First-principles data

hydroxylated α-Al2O3(0001), with 15.3 bridging OH per nm², reaction O-H* + TiCl4 → O-TiCl3* + HCl (first ligand exchange), 1.37 nm² cell by rev-vdW-DF2//r²SCAN+rVV10 (remark: not checked against measurements) → reactant adsorption energy (negative if bound) -0.88 eV, energy of the separated products relative to the separated reactants -0.23 eV, reaction energy ΔE, separated reactants → separated products, at the most favorable site found -1.17 eV, ΔE_rxn from the separated reactants to the adsorbed products, prior to desorption -0.77 eV, energy cost of desorbing the gaseous product from the surface 0.54 eV
amorphous SiO2 with 4.1 OH per nm², etch step (*O)3SiF + HCl(g) → (*O)2SiClF + *OH (HCl breaking the Si-O back bond), at a site where one Si atom starts bonded to F at 1.58, O at 1.60, O at 1.61, O at 1.63 Å, 1.45 nm² cell by ωB97M-V//r²SCAN+rVV10 (remark: not checked against measurements; one patch of a glass that a learned potential made; one site of one small amorphous model; the reference surface relaxed to a lower form; the surface is metastable, as it has a lower form) → reactant adsorption energy before reaction (negative means binding) -0.27 eV, ΔE_rxn (separated reactants → product) -0.67 eV